{"compound": "4H-SiC(000-1) surface with every top C atom bearing one H, once 12.2 H/nm² have been adsorbed", "system": "removal of one surface atom as SiH4(g), 0.98 nm² cell", "method": "rev-vdW-DF2//r²SCAN+rVV10", "remark": "not checked against measurements; a rebuilt layer, which a real surface needn't reach; an upper bound; on the hexagonally stacked one of this polytype's two terraces", "E_rem, lowest value among the sites found, any ligands sourced from the surface [eV]": 3.86}
{"compound": "diamond(100)(2×1) + 11.9 Cl/nm², adsorbed on the bare symmetric-dimer surface", "system": "removal of one surface atom as CCl4(g), 1.01 nm² cell", "method": "RPBE//r²SCAN+rVV10", "remark": "not checked against measurements; an upper bound; its electronic state is in doubt; r2SCAN+rVV10's magnetism here may be an artefact", "E_rem, lowest value among the sites found, any ligands sourced from the surface [eV]": -0.43}
{"compound": "GaN(0001) with 75% of the surface Ga atoms terminated by NH2 and 25% by NH3, after adsorption of 5.7 HF/nm²", "system": "removal of one surface atom as NH3(g), 1.05 nm² cell", "method": "rev-vdW-DF2//r²SCAN+rVV10", "remark": "not checked against measurements; an upper bound; the polar slab has an unscreened field", "E_rem, lowest value among the sites found, any ligands sourced from the surface [eV]": 0.37}
{"compound": "initially bare InP(110), after adsorbing 4.1 O per nm²", "system": "removal of one surface atom as InO(g), 1.47 nm² cell", "method": "r²SCAN+rVV10", "remark": "not checked against measurements; a rebuilt layer, which a real surface needn't reach; an upper bound", "E_rem, lowest value among the sites found, any ligands sourced from the surface [eV]": 5.94}
{"compound": "bare Cu(100) following sulfur adsorption, 15.8 × 10¹⁴ cm⁻² S added", "system": "removal of one surface atom as Cu(g), 1.01 nm² cell", "method": "rev-vdW-DF2//r²SCAN+rVV10", "remark": "not checked against measurements; a rebuilt layer, which a real surface needn't reach; an upper bound", "E_rem, lowest value among the sites found, any ligands sourced from the surface [eV]": 3.72}
{"compound": "partially Cl-substituted Ge(110):H (one H per top Ge atom, 2.2 H nm⁻² exchanged for Cl)", "system": "removal of one surface atom as GeCl(g), 1.36 nm² cell", "method": "HSE06//r²SCAN+rVV10", "remark": "not checked against measurements; an upper bound", "E_rem, lowest value among the sites found, any ligands sourced from the surface [eV]": 4.27}
{"compound": "bare Au(100) following fluorine adsorption, 3.0 × 10¹⁴ cm⁻² F added", "system": "removal of one surface atom as AuF(g), 1.34 nm² cell", "method": "r²SCAN+rVV10", "remark": "not checked against measurements; an upper bound", "E_rem, lowest value among the sites found, any ligands sourced from the surface [eV]": 4.11}
{"compound": "initially unpassivated GaAs(110) with fluorine adsorbed to an areal density of 11.8 atoms/nm²", "system": "removal of one surface atom as GaF3(g), 1.35 nm² cell", "method": "RPBE//r²SCAN+rVV10", "remark": "not checked against measurements; a rebuilt layer, which a real surface needn't reach; an upper bound", "E_rem, lowest value among the sites found, any ligands sourced from the surface [eV]": 1.03}